Computed values

According to LDA, Bi substituting for Os in LiOsO3 (R-3c) (1 in 8) (remark: doubtful: it includes the strain energy of another functional's geometry) has a substitution energy of 1.69 eV.
According to r²SCAN, the In$_{Si}$ defect in Co$_3$NiSi$_8$ (cobalt nickel silicide) (Pm$\bar{3}$m) (on 1 of 16 sublattice sites) (remark: doubtful: it includes the strain energy of another functional's geometry) has a substitution energy of 1.99 eV.
According to PBE+D3, P substituting for O (site 2 of 10) in MgGe2O5 (Pc) (1 in 20) (remark: doubtful: it includes the strain energy of another functional's geometry) has a substitution energy of 4.19 eV.
According to BLYP, the Cl$_{Se}$ defect in MnSe (manganese(II) selenide) (C2/m) (+2% (11$\bar{2}$0) epitaxial strain, dopant fraction 1/18) (remark: doubtful: it includes the strain energy of another functional's geometry) has a substitution energy of 0.33 eV.
According to GGA-PBEsol, the Sb$_{S}$ defect (next to 2 In and 1 Sn) in In$_4$SnS$_8$ (stannum indium sulfide) (R3m) (on 1 of 16 sublattice sites) has a substitution energy of 1.92 eV.
At the GGA-PBEsol level, the Se$_{P}$ defect in AlB$_3$P$_2$Sb$_2$ (Cmm2) (on 1 of 8 sublattice sites) shows a substitution energy of 0.89 eV.
According to vdW-DF-C09, the Ge$_{Si}$ defect in beta-silicon nitride (on 1 of 12 sublattice sites) (remark: doubtful: it includes the strain energy of another functional's geometry) has a substitution energy of 2.78 eV.
At the MACE-MPA-0 (machine-learned potential) level, the Mn$_{Co}$ defect in CoNi$_2$Si$_6$ (cobalt nickel silicide) (Immm) (on 1 of 4 sublattice sites) shows a substitution energy of 0.89 eV.
At the MACE-MPA-0 (machine-learned potential) level, the W$_{Ti}$ defect in HfTiCN (P4/mmm) (on 1 of 8 sublattice sites) shows a substitution energy of 2.33 eV.
According to MACE-MPA-0 (machine-learned potential), Zr substituting for Ti in TiCuAl4 (P4/nmm) (1 in 4) has a substitution energy of -0.30 eV.
At the PET-OMat-S (machine-learned potential) level, the La$_{Ba}$ defect in frankdicksonite (barium fluoride) (on 1 of 8 sublattice sites) shows a substitution energy of 0.85 eV.
According to SevenNet-l3i5 (machine-learned potential), the Si$_{Al}$ defect in intermetallic AlCu (P$\bar{6}$m2) (on 1 of 18 sublattice sites) has a substitution energy of 0.51 eV.
According to GGA-PBEsol, the Zn$_{Al}$ defect (site 1 of 3) in intermetallic NbWAl$_6$ (Cmmm) (on 1 of 24 sublattice sites) has a substitution energy of -0.21 eV.
According to MACE-MPA-0 (machine-learned potential), the In$_{Be}$ defect in BeTeO$_4$ (I$\bar{4}$) (on 1 of 5 sublattice sites) has a substitution energy of 2.10 eV.
According to GGA-PBEsol, the Sb$_{Zr}$ defect in HfTiZr$_2$O$_8$ (hafnium titanium zirconium oxide) (C222) (on 1 of 6 sublattice sites) has a substitution energy of 7.27 eV.
According to LDA, the Te$_{As}$ defect in AlGaNAs (R3m) (on 1 of 7 sublattice sites) has a substitution energy of 0.76 eV.
At the GGA-PBEsol level, the Al$_{Cd}$ defect in ordered Cd$_{0.5}$Mg$_{0.5}$S (P3m1) (on 1 of 9 sublattice sites) shows a substitution energy of 0.12 eV.
At the PET-OMat-S (machine-learned potential) level, the Y$_{Zr}$ defect in ordered Hf$_{0.5}$Zr$_{0.5}$ (P$\bar{6}$m2) (-3% (0001) epitaxial strain, dopant fraction 1/18) shows a substitution energy of 0.61 eV.
According to GGA-PBEsol, the Sn$_{Al}$ defect (site 1 of 2) in Al$_2$B$_3$N$_5$ (Cm) (on 1 of 6 sublattice sites) (remark: doubtful) has a substitution energy of 6.57 eV.
According to GGA-PBE, Zr substituting for Ti in LiTiO2 (I41/amd) (1 in 8) has a substitution energy of 0.06 eV.
According to PET-OMat-S (machine-learned potential), the Bi$_{Sn}$ defect in SnSi$_5$Ge$_6$ (P3m1) (on 1 of 4 sublattice sites) has a substitution energy of 0.79 eV.
At the PET-OMat-S (machine-learned potential) level, S substituting for B in YB2C2 (P4/mbm) (1 in 16) shows a substitution energy of 4.27 eV.
According to rVV10, Ta substituting for W (next to 4 Se, 2 Te and 2 W) in W3MoSe4Te4 (Pm) (1 in 6) has a substitution energy of -0.79 eV.
At the r²SCAN level, vanadium replacing Ti (next to 4 C and 2 N) in Ti$_2$CN (P4/mmm) (on 1 of 16 sublattice sites) (remark: doubtful: it includes the strain energy of another functional's geometry) shows a substitution energy of 1.25 eV.